Simulation summary

formula; symmetry; method; net magnetization [Bohr magnetons per atom]
SrPt5; P6/mmm; r²SCAN; 0.00